Computed values

According to LAK on r2SCAN geometries, an O atom (bonded to 1 In and 2 Ga; 3.66 Å from the defect) at interstitial H (charge -1; as H on metal; nearest metals In at 1.8 Å, Ga at 2.3 Å, Ga at 2.9 Å, In at 3.0 Å and Ga at 3.2 Å) in amorphous In-Ga oxide (In:Ga = 1:1) (remark: such values missed their lab check; a learned potential made the glass; usually not the lowest form at this charge) has a C_Q (e²qQ/h) of ¹⁷O of 4.88 MHz. At the hybrid DFT (HSE06) level, an interstitial chlorine atom (Cl_i) in monoclinic Ga2O3 (Δμ_i = 0 for all elements, relative to the elemental phases) (remark: a lower state may be missing; not checked against measurements) shows a formation energy (E_F = E_g/2) of 4.17 eV, an equilibrium charge state for a mid-gap Fermi level of 1 e, a charge-state +1 formation energy (E_F at the VB maximum) of 2.06 eV and a charge-state -1 formation energy (E_F at the VB maximum) of 7.72 eV. According to transition-state theory with Eckart tunneling on PW6B95-D3(BJ)//ωB97X-D3(BJ), the gas-phase ligand exchange Mo(N(CH3)2)4 + SiH2Cl2 → Mo(N(CH3)2)3Cl + SiH2ClN(CH3)2 (remark: not checked against measurements) has a log10 rate constant (cm3 molecule-1 s-1, 100 °C, high-P limit) of -18.5, a log10 rate constant (cm3 molecule-1 s-1, 200 °C, high-P limit) of -17.8, a log10 rate constant (cm3 molecule-1 s-1, 300 °C, high-P limit) of -17.4 and a log10 rate constant (cm3 molecule-1 s-1, 400 °C, high-P limit) of -17.0. According to ωB97X-D3(BJ), gaseous IrCp(CO)(NCMe)⁺ (doublet, cation of: (acetonitrile)(carbonyl)(cyclopentadienyl)iridium) has a distance from the Ir centre to the nearest ligand C atom of 1.906 angstrom, a longest Ir–C distance from the central atom to a ligand of 2.240 angstrom, a r(Ir-N) of 2.032 angstrom, a C–Ir–Cp(centroid) angle of 131 degrees, an angle between the Ir–C and Ir–N bonds of 94 degrees and a Cp(centroid)–Ir–N angle of 135 degrees. According to DFT (r2SCAN), an O atom (bonded to 1 In, 1 Ga and 2 Zn at 1.84 to 2.34 Å) in a-InGaZnO (In:Ga:Zn = 1:3:6) (defect-free quenched configuration #1) (remark: such values missed their lab check; a learned potential made the glass) has a C_Q (e²qQ/h) of ¹⁷O of -3.43 MHz and an EFG tensor asymmetry of 0.27. According to rev-vdW-DF2//r2SCAN+rVV10, hexafluoroacetylacetone (enol) adsorbed on Si(100)-(2×1), with one OH and one H on each dimer, and every OH on the same side of the row (undissociated, 0.85 molecules/nm²) (remark: not checked against measurements; at best metastable, as a reacted form is lower in r2SCAN+rVV10) has an adsorption energy (negative if bound) of -0.58 eV. According to harmonic transition-state theory on RPBE//rev-vdW-DF2, PH_ads → H_ads + P_ads on CoAl(110), Al/Co-terminated (remark: the saddle is mainly another motion than the bond's breaking) has a log10(k_f/s⁻¹) at 200 °C of 9.2, a log10(k_f/s⁻¹) at 300 °C of 9.9, a log10(k_f/s⁻¹) at 400 °C of 10.4 and a common logarithm of the rate constant of the back reaction in s⁻¹ per site, at 300 °C and unit coverages of 3.8. At the rev-vdW-DF2//r2SCAN+rVV10 level, the reaction HfH2* + F* + H2(g) → HfH3* + HF(g) at a top Hf atom (originally bonded to 5 F and 1 O) on amorphous HfO2 with 6.7 F/nm² (1.19 nm² surface cell) (remark: not checked against measurements; one patch of a glass that a learned potential made; the surface is metastable, as it has a lower form) shows a reaction energy of the ligand's uptake of 2.00 eV. According to DFT (r2SCAN), Re segregant at the Σ3 (112)[1-10] STGB in bcc Mo (most compressed Mo substitutional site, solute coverage 1/0.73 nm⁻²) (remark: this method missed its lab check) has an impurity segregation energy with respect to the substitutional position in bulk Mo (negative = attractive) of -0.08 eV. At the DFT (r2SCAN) level, aluminum incorporated on the silicon sublattice adjacent to an interstitial hydrogen atom (Al_Si–H_i) in zircon-type HfSiO4 (charge 0, C1 symmetry, local vibrational mode: the 4th highest of 4, mostly of atoms other than the defect's H, in a phonon gap) (remark: its lab check passed, but had no case like this; may lie within the host's longitudinal optical band) shows a Δω_harm (H→D at the defect) of -9.5 1/cm and a H/D wavenumber ratio in the harmonic approximation on deuteration of the defect of 1.013. At the hybrid DFT (HSE06) level, an N dangling bond (backed by two Si) near the interface of Si3N4 on the polar faces of GaN (2.4 Å into the amorphous Si3N4 from interface 2, the N face, (000-1), of GaN against Si3N4, total charge +1, reaction: N-H + H on an anion → bare N + H2) (remark: one path at one site in one model; the atom ends bonded to another, not bare; not checked against measurements) shows a reverse reaction barrier of 1.04 eV and a total-energy change from initial to final state of 2.11 eV. At the r2SCAN+rVV10 level, monoclinic P21/c HfO2 with 6.25% cation-site La doping and 1.56% of O sites vacant for charge compensation (ε_xx = ε_yy = -3% referred to the polar phase's (111) plane, this phase's own lowest-energy orientation, one SQS realization, Hf30La2O63) (remark: not checked against measurements) shows a mean static dielectric constant at fixed strain of 18.7, a clamped out-of-plane static permittivity, long axis ≈55° and twofold axis ≈55° from the film normal, normal within its acute angle of 20.0, an ε_∞ (mean) of 4.62, a smallest eigenvalue of the static ε_r tensor at zero strain change of 14.3, an intermediate principal component of the static permittivity tensor (clamped) of 19.4 and an ε_max^S (static, largest principal value) of 22.2.